First-principles data

PBE predicts that Al4TeSeS2 (Fmm2) has a cell volume per atom of 24.9 Å³/atom.

r²SCAN predicts that SnSiO4 (I41md) (+2.4% biaxial strain in (001), no Poisson relaxation) has a directionally averaged hole effective mass (harmonic mean) of 1.534 m₀, an E_strain of 13.80 meV per atom and a ⟨σ∥⟩ (tension positive) of 9.085 GPa.